First-principles data

Q: What does r2SCAN+U give for PrCrTeO6 (No. 163) (remark: 4f moments left out)?
A: The maximum local moment m_max is 2.43 μB, the μ_0M_s is 0.00 T and the ferromagnetic stabilization energy relative to the lowest competing magnetic order is -5 meV per magnetic atom.

Task: estimate the r2SCAN meta-GGA result for Fe8Co2Ge (No. 12).
Answer: maximum local moment m_max 2.90 μB, μ_0M_s 2.21 T, abs(P(EF)) 38 % and ferromagnetic stabilization energy relative to the lowest competing magnetic order 117 meV per magnetic atom

Q: What does r2SCAN meta-GGA give for Ce2CO (I41/amd)?
A: The maximum local moment m_max is 0.59 μB, the μ_0M_s is 0.24 T, the abs(P(EF)) is 63 % and the ferromagnetic stabilization energy relative to the lowest competing magnetic order is 14 meV per magnetic atom.

Q: What does r2SCAN meta-GGA give for ThMnAl (No. 74)?
A: The maximum local moment m_max is 3.75 μB, the μ_0M_s is 0.00 T, the abs(P(EF)) is 0.00 % and the ferromagnetic stabilization energy relative to the lowest competing magnetic order is -72 meV per magnetic atom.

Task: estimate the r2SCAN+U result for CrTaO4 (C2/m).
Answer: maximum local moment m_max 2.38 μB, μ_0M_s 0.00 T and ferromagnetic stabilization energy relative to the lowest competing magnetic order -1 meV per magnetic atom

Task: estimate the r2SCAN+U result for Mg2MnF6 (No. 136) (remark: the magnetic order is undecided).
Answer: maximum local moment m_max 4.25 μB, μ_0M_s 0.56 T and ferromagnetic stabilization energy relative to the lowest competing magnetic order 0.0 meV per magnetic atom

Task: estimate the r2SCAN+rVV10 result for SrGdBi (No. 129) (remark: the magnetic order is undecided).
Answer: maximum local moment m_max 7.76 μB, μ_0M_s 0.97 T, abs(P(EF)) 17 % and ferromagnetic stabilization energy relative to the lowest competing magnetic order 3 meV per magnetic atom

Q: What does r2SCAN+rVV10 give for Sr6Sb3O (No. 36) (remark: the magnetic order is undecided)?
A: The maximum local moment m_max is 0.03 μB, the μ_0M_s is 0.02 T and the abs(P(EF)) is 33 %.

Task: estimate the r2SCAN+U result for MnVO4 (Cmcm).
Answer: maximum local moment m_max 3.28 μB, μ_0M_s 0.00 T and ferromagnetic stabilization energy relative to the lowest competing magnetic order -8 meV per magnetic atom

Task: estimate the r2SCAN meta-GGA result for TiRuSbO6 (No. 149).
Answer: maximum local moment m_max 0.62 μB, μ_0M_s 0.00 T and ferromagnetic stabilization energy relative to the lowest competing magnetic order -8 meV per magnetic atom

Q: What does r2SCAN meta-GGA give for HoTi2Ga4 (No. 139) (remark: 4f moments left out)?
A: The maximum local moment m_max is 0.75 μB, the μ_0M_s is 0.00 T, the abs(P(EF)) is 0.00 % and the ferromagnetic stabilization energy relative to the lowest competing magnetic order is -13 meV per magnetic atom.

Task: estimate the r2SCAN meta-GGA result for Ca4MnO5 (R-3m).
Answer: maximum local moment m_max 4.27 μB, μ_0M_s 0.00 T and ferromagnetic stabilization energy relative to the lowest competing magnetic order -10 meV per magnetic atom

Task: estimate the r2SCAN+U result for MoO(PO4) (No. 9).
Answer: maximum local moment m_max 0.43 μB, μ_0M_s 0.00 T and ferromagnetic stabilization energy relative to the lowest competing magnetic order -6 meV per magnetic atom

Task: estimate the r2SCAN meta-GGA result for Fe6RhGe (No. 123).
Answer: maximum local moment m_max 2.93 μB, μ_0M_s 2.05 T, abs(P(EF)) 42 % and ferromagnetic stabilization energy relative to the lowest competing magnetic order 120 meV per magnetic atom

Task: estimate the r2SCAN meta-GGA result for Sr2NiSi (No. 160) (remark: the magnetic order is undecided).
Answer: maximum local moment m_max 0.08 μB, μ_0M_s 0.01 T and abs(P(EF)) 11 %

Task: estimate the r2SCAN meta-GGA result for Fe6Ge2Si (No. 189).
Answer: maximum local moment m_max 2.64 μB, μ_0M_s 1.40 T, abs(P(EF)) 52 % and ferromagnetic stabilization energy relative to the lowest competing magnetic order 50 meV per magnetic atom